Q: What does PBEsol ΔSCF on r2SCAN+rVV10 geometries give for an O atom (in C2H7O3Si; bonded to C and Si) of the adsorbed product of the step O-Si(OMe)3* + H2O → O-Si(OH)(OMe)2* + MeOH (earlier: Si(OMe)4 binds at O-H and loses OMe as MeOH) on amorphous SiO2 with 4.1 OH per nm² (coverage 0.69 per nm²) (remark: not checked against measurements; one small patch, and a learned potential made the glass; the surface is metastable, as it has a lower form; the product may have lower forms)?
A: The core-level O 1s binding-energy shift (relative to O bonded to C and Si in gaseous Si(OMe)4) is -0.02 eV.